DFT results

MnPt4Zn3 (space group Pmmm) by PET-OMat-S (machine-learned potential) => enthalpy of formation -0.5 eV/atom
CoNiInSb (space group Pmma) by AM05 => magnetization M 0.2 μB/atom
Ba2SrMg (space group P4/mmm), (110) slab, t_film = 12.2 Å by r2SCAN => E_vac − EF 2.5 eV
KMnF3 (potassium trifluoromanganate) (space group P21/m) by HSE06 (remark: not the ground state) => magnetization M 1.0 μB/atom
Ir2Rh (space group I4/mmm) by PBEsol => volume 14 A^3/atom
PtSeTe (space group P21/m), (010) slab, t_film = 3.9 Å by r2SCAN (remark: doubtful) => DOS within ~0.2 eV of EF 0.467 states/eV per atom
Mg2SiGeO6 (space group Cm) by MACE-MPA-0 (machine-learned potential) (remark: doubtful: it relaxed to a cell whose proportions differ from the given one's by over 8%) => θD from elastic constants 488.0 K
Sc2Ir (space group Fd-3m), Ti substituting for Sc (6-fold site), 1 in 16 by TPSS => DOS within ~0.4 eV of EF 0.823 states/eV per atom
HfZrVS6 (space group R3), free-standing 2D crystal, 1L by LDA => magnetization M 0.1 μB/atom
iron orthovanadate-IV, (001) slab, t_film = 9.5 Å by HISS (remark: not the ground state) => electron affinity (EA) 5.3 eV
Co2Pt2NiAl, (010) film, about 7 Å thick (on the ordered crystal's own axes), with Cu for the outermost Al by HSE06 (remark: doubtful) => E_vac − EF 4.4 eV
HfFe4Ge2 (space group P42/mnm) by HSE06 => computed energy band gap 0.0 eV
Hf2TiSe4Te2, neutral Hf vacancy (next to 3 Se and 3 Te) in a sheet, 27-atom cell by r2SCAN => distance between the outermost atomic planes 3.643 Å, mean outward displacement of first-shell atoms from the defect site 0.172 Å, maximum displacement of a host atom from its unrelaxed position 0.695 Å
AlSiCN (space group P3m1) by r2SCAN => a-axis lattice constant 3.089 Å, length of lattice vector c 5.020 Å, density 3.245 g cm⁻³, mean nearest-neighbour distance 1.846 Å, mean separation ⟨d⟩ between aluminum and its 4 closest neighbors 1.924 Å
MgRuRhSi (space group F-43m), Ge-for-Si substitution (Ge_Si), substitution level 1/8 by r2SCAN-L => DOS within ~0.4 eV of EF 0.361 states/eV per atom
Cd3Se2Te (space group I-4m2) by r2SCAN => isotropic shear modulus μ (Hill approximation) 14.69 GPa, VRH Young's modulus 39.99 GPa, elastic modulus C11 72.89 GPa, elastic modulus C12 29.44 GPa, elastic modulus C13 42.06 GPa, elastic modulus C33 57.70 GPa
MnPt2Zn8 (space group Immm), (001) surface, 10.5 Å film by r2SCAN+rVV10 (remark: not the ground state) => DOS within ~0.2 eV of EF 0.378 states/eV per atom, max. atomic spin moment ms 3.778 Bohr magnetons
Sc2C (discandium carbide) (space group P-3m1), B-for-C substitution (B_C), substitution level 1/9 by LDA => DOS within ~0.4 eV of EF 0.895 states/eV per atom
Pd2Ni3PtSi4 (space group Amm2) by PBEsol => enthalpy of formation -0.6 eV/atom
Mg8Pt2Bi3 (space group Cmmm), (110) slab, t_film = 15.3 Å by BLYP => DOS within ~0.2 eV of EF 0.372 states/eV per atom
Zr6Si2O15F (space group P1), close pair by PET-OMat-S+D3(BJ) (machine-learned potential) => E(pair) − E(isolated defects) 2.198 eV
Ca2Nb2O7 (space group Fd-3m), Si substituting for O (next to 4 Ca), 1 in 28 by r2SCAN => a-axis lattice constant 10.58 Å, mean distance between the dopant and its 4 nearest neighbours 2.652 Å, relative change in mean atomic volume 3.892 %
Mg5Zn (space group R32), (10-10) slab, t_film = 7.7 Å by PBEsol => E_vac − EF 3.7 eV
Mn3Co5Ni2 (space group P4mm) by PBEsol (remark: not the ground state) => enthalpy of formation 0.0 eV/atom